{"compound": "glassy Ta2O5", "system": "reaction Ta-O + CH3OH → Ta-OCH3 + H-O of one molecule with one Ta-O bond, one typical bond, r = 2.03 Å, θ(Ta–O–Ta) = 130°/135° to it, nearest neighbors of attacked Ta: 6 O, of leaving O: 3 Ta", "method": "transition-state theory on r2SCAN+rVV10", "remark": "not checked against measurements; a learned potential made the glass; other bonds change too; the search is unsure in glasses with a metal; the attacked bond doesn't fully break; no tunnelling or back reaction", "log10 of the number of reactions per bond per second at 400 °C when equilibrated with the gas at 1 bar": -12.5, "log10 of the number of reactions per bond per second at 900 °C when equilibrated with the gas at 1 bar": -5.9}
{"compound": "elementary step Co(CH2CHCH2)(CO)3* → Co(CH2CHCH2)(CO)2* + CO* on CoSi(100) (Co/Si termination) precovered with 15.4 H per nm²", "system": "cell cross-section 1.56 nm^2", "method": "harmonic transition-state theory on r2SCAN+rVV10//rev-vdW-DF2", "remark": "the same calculation in rev-vdW-DF2 missed its lab check on clean surfaces' barriers; the slab's lower magnetic state isn't used; may be too fast, as any rise to the separated fragments isn't counted", "log10 of the reactive uptake coefficient at 300 °C, excluding site blocking by the layer": -1.9}
{"compound": "BN (boron nitride)", "space_group": "F-43m, No. 216", "system": "Si at the B position neighboring a vacant N site, charge +1, spin 1/2, about Cs symmetry, nucleus: B with 4 N at 1.55 to 1.56 Å, 2.47 Å from the atom with the most spin, mean of 2 alike", "method": "r2SCAN on HSE06 geometries", "¹¹B nuclear quadrupole coupling eQV_zz/h [MHz]": -0.16, "local spin population from Voronoi analysis [electrons]": 0.014}
{"compound": "hydroxylated α-quartz SiO2(0001) surface with a geminal silanol density of 9.7 OH/nm²", "system": "etch step (*O)SiF3 + HF(g) + HF(g) → *OH + HF(g) + SiF4(g) (HF breaking the last Si-O back bond, with a second HF as the proton's relay; once the site has reacted with 1 HF), 1.44 nm^2 surface supercell", "method": "HSE06-D3(BJ)//r2SCAN+rVV10", "remark": "r2SCAN+rVV10 missed its lab check on barriers; a higher saddle may lie on the way; other bonds change too; the saddle covers only a later part of the step; the saddle covers only part of the step", "reverse activation energy from an intermediate [eV]": 0.59}